DFT results

Crystal & Space group & Functional & Remark & Energy of mixing from LiNbO3 and LiTaO3 in the P4mm structure [meV/atom] \\
\hline
tetragonal Li$_{2}$NbO$_{6}$Ta & I4mm, No. 107 & r2SCAN meta-GGA & doubtful: it includes the strain energy of another functional's geometry & 2.681 \\